First-principles data

Compound, Symmetry, Case, Method, Remark, Result
GaFeZr4, "P4/mcc, #124", -, GGA-PBEsol, -, computed band gap 0.0 eV
AuScSr2S6, "Fm-3m, #225", -, BEEF-vdW, -, volume 24 Å³ per atom
Sn2Cu3NiCo2, "Pm, #6", uniaxial [001] strain of -1%, r²SCAN, -, computed band gap 0.0 eV
FeRhCaAsP, "Imm2, #44", -, DFT-LDA, doubtful: it relaxed to a cell whose proportions differ from the given one's by over 8%, density of states within about 0.2 eV of the Fermi level 0.473 states/eV per atom